Simulation summary

formula & symmetry & functional & result \\
\hline
V$_{2}$W$_{2}$Mo$_{3}$ & C2/m & r2SCAN meta-GGA & D(E$_{F}$) with spin-orbit interaction 0.48 per eV per atom \\
Ba2Ca2P2O & I4/mmm & r2SCAN+rVV10 & band gap pressure coefficient -53.5 meV/GPa; computed volume deformation potential of the band gap a$_{V}$ 2.90 eV; computed direct band gap deformation potential ∂E$_{g}$,dir/∂ln V 2.90 eV; B 54.1 GPa \\
CaIrAl$_{4}$Si$_{2}$ & P4/mmm & r2SCAN meta-GGA & D(E$_{F}$) with spin-orbit interaction 0.18 per eV per atom; cohesion energy calculated with SO coupling 4.61 eV per atom \\
MgCu$_{5}$ & P-62m & r2SCAN meta-GGA & Bader partial charge averaged over Mg sites 1.58 e; Bader partial charge averaged over Cu sites -0.32 e \\
Na$_{3}$Cu(CO$_{3}$)(PO$_{4}$) & P2$_{1}$/m & r2SCAN+U & Bader partial charge averaged over Na sites 0.89 e; Bader partial charge averaged over Cu sites 1.29 e; Bader partial charge averaged over C sites 2.34 e; Bader partial charge averaged over P sites 3.86 e; Bader partial charge averaged over O sites -1.45 e \\
Ca$_{2}$Pt$_{5}$Ge$_{3}$ & Ibam & r2SCAN meta-GGA & mean Bader atomic volume of calcium 13.4 Å^3; mean Bader atomic volume of platinum 22.7 Å^3; mean Bader atomic volume of germanium 15.8 Å^3 \\
V$_{2}$RhGa & P4/mmm & r2SCAN meta-GGA & cell volume per atom 14 Å³/atom \\
Na3Ce2PrS6 & C2/m & r2SCAN meta-GGA & distance between the nearest cerium and sulfur atoms 2.86 Å; distance between the nearest praseodymium and sulfur atoms 2.87 Å; distance between the nearest sodium and sulfur atoms 2.97 Å \\